{"formula": "reaction Ti(CH3CH(CH3)O)4* → Ti(CH3CH(CH3)O)3* + CH3CH(CH3)O* on N/Ti-terminated TiN(100)", "xc": "rev-vdW-DF2", "Ti-O bond length in the transition state (breaking bond) [Å]": 3.66, "ν‡ (magnitude of the imaginary frequency, fixed slab) [cm^-1]": 49, "total net Bader charge of the adsorbed species in the TS geometry [e]": -0.93, "zero-point energy contribution to the forward activation barrier [eV]": -0.05}